Formula & Theory & Transition-state Si–Br bond length for the bond being broken [angstrom] & TS imaginary mode frequency with a frozen slab (absolute value) [cm-1] & Transition-state net Bader charge of the adsorbate [e] & Zero-point energy correction to the forward activation energy [eV] \\
\hline
SiBr$_{2}$Cl$_{2}$* → SiBrCl$_{2}$* + Br* on the Si-terminated NbSi$_{2}$(10$\bar{1}$2) surface & rev-vdW-DF2 & 2.36 & 80 & -0.23 & -0.02 \\